DFT results

r2SCAN gives Ti3Ga [Pm-3n] a density of states within about 0.2 eV of the Fermi energy of 1.164 states/eV per atom.

TASK gives CaWSeO3 [P1] a conduction-band effective mass of 2.83 m_e.